Q: What does r²SCAN give for CuHgInTe3 in I-42d?
A: The D_calc is 6.60 g/cm³, the energy above the convex hull of competing phases is 2 meV per atom and the crystal binding energy relative to isolated atoms is 2.57 eV per atom.

Task: estimate the r²SCAN+D4 result for HfTe5 in Cmcm.
Answer: D_calc 6.62 g/cm³, energy above the convex hull of competing phases -13 meV per atom and N(EF) 0.03 per eV per atom
Measurements on HfTe5 (Cmcm) find a density of 6.806 g/cm³ (298 K, pycnometry).